Computed values

GGA-PBEsol run on Ta2WCo5 [Pmmm] finished: atomic volume = 12 Å³/atom
r²SCAN run on Sc2Ni2Zn [Immm], at 2 GPa finished: atomic volume = 15 Å³/atom